First-principles data

Formula; Space group; Functional; Volume [Å³ per atom]
TaFeNiGa; I-4m2; r²SCAN; 13.1
AlNi4Sb; F-43m, no. 216; r²SCAN; 12.7